Calculated properties

DFT-r2SCAN predicts that 2H-SnS2 (P-3m1) (+0.75% shear strain between [0001] and [11-20]) has a calculated smallest direct gap of 2.277 eV. In the lab, unstrained SnS2 (CdI2 type, P-3m1) shows a smallest direct gap of 2.88 eV (single crystal, forbidden direct transitions, optical absorption).